| Crystal | System | Method | Remark | Lower bound on log10 of the ratio of the uptake rate on bare Si to that on Si3N4 at 600 °C | Upper bound on log10 of the ratio of the uptake rate on bare Si to that on Si3N4 at 600 °C |
|---|---|---|---|---|---|
| bare Si(100), with buckled dimers (p(2×2)) versus amorphous Si3N4 with 4.3 NH2 and 4.3 NH per nm² | initial uptake of SiH4 with no inhibitor, precursor at 10 Pa | transition-state theory on rev-vdW-DF2//r²SCAN+rVV10 (no better than guessing on published processes) | this method missed its lab check on sticking probabilities; first steps on ideal surfaces, not a film's selectivity; one patch of a glass that a learned potential made; the limits are for a further step that takes 1 s or no time; the slab has a lower form; this approach missed its lab check on selectivity; uptake on Si3N4 may be too low | 6.4 | 7.9 |